Calculated properties

crystal; functional; calculated Eg^dir [eV]
M-type TaLuO4; PBE0@PBE; 6.761